Calculated properties

ωB97M-V/SMD//B3LYP-D4 predicts that the intermediate in the aqueous oxidation of the Si-Si bond of SiH(OH)-Si on an edge of a ten-atom cage cut from silicon and capped with H, as on a (100) face (a cluster model of silicon) by H2O2 with NH3 (3 further explicit waters, etchant at 1 mol/L, its parts already together, multistep oxidation; at this point: adduct) has a Wiberg bond index of the Si–Si bond to the leaving group of 0.86, a charge of the central Si in Knizia's intrinsic atomic orbital scheme of 0.86 e and an IAO partial charge of the leaving silicon atom of -0.03 e.
ωB97M-V/SMD//B3LYP-D4 predicts that the transition state in the aqueous oxidation of the Si-Si bond of SiH2(OH)-SiH3 (a cluster model of silicon) by ClO⁻ (3 further explicit waters, etchant at 1 mol/L, one-step oxidation; at this point: 2 Si-O bonds form, Si-Si breaks and O-Cl breaks) has a Wiberg bond index of the Si–Si bond to the leaving group of 0.94, a charge of the central Si in Knizia's intrinsic atomic orbital scheme of 0.86 e, an IAO partial charge of the leaving silicon atom of 0.32 e and a Wiberg bond order of the Si–O bond being formed of 0.19.
ωB97M-V/SMD//B3LYP-D4 gives the second intermediate in the aqueous cleavage of the Si-Si bond of SiF2-Si on an edge of a ten-atom cage cut from silicon and capped with H, as on a (100) face (a cluster model of silicon) by water (helped by NH3) (3 further explicit waters, etchant at 1 mol/L, associative path; at this point: adduct) a Wiberg bond index of the Si–Si bond to the leaving group of 0.89, a charge of the central Si in Knizia's intrinsic atomic orbital scheme of 1.21 e, an IAO partial charge of the leaving silicon atom of -0.04 e and a bond order (Wiberg) of the new Si–O linkage of 0.70.
ωB97M-V/SMD//B3LYP-D4 predicts that the second transition state in the aqueous oxidation of the Si-Si bond of SiH2-SiH2 in the ring SiH2(SiH2)4 (a cluster model of amorphous silicon) by peracetic acid (3 further explicit waters, etchant at 1 mol/L, multistep oxidation; at this point: Si-O forms, Si-Si breaks, O-O breaks and H transfer) has a Wiberg bond index of the Si–Si bond to the leaving group of 0.78, a charge of the central Si in Knizia's intrinsic atomic orbital scheme of 0.50 e and an IAO partial charge of the leaving silicon atom of 0.20 e.
ωB97M-V/SMD//B3LYP-D4 predicts that the fourth transition state in the aqueous cleavage of the Si-Si bond of SiH(NH2)2-SiH3 (a cluster model of silicon-rich nitride) by water (3 further explicit waters, in pure water, associative path; at this point: Si-Si breaks) has a Wiberg bond index of the Si–Si bond to the leaving group of 0.29, a charge of the central Si in Knizia's intrinsic atomic orbital scheme of 1.49 e and an IAO partial charge of the leaving silicon atom of -0.24 e.